SiO2 (amorphous, surface OH: 4.1 nm⁻²), band of the Si-O stretch of OH bonded to Si (the lower in wavenumber of 2 such; 2 modes per cell) at the reacting site after the step O-H* + Si(nPr)(OMe)3 → O-Si(OMe)3* + C3H8, computational cell 1.5 nm² in area | GGA-PBEsol (remark: not checked against measurements; one small patch, and a learned potential made the glass; the product may have lower forms; rough, from few k-points) | infrared intensity (per cell, summed over both in-plane directions): 720 km/mol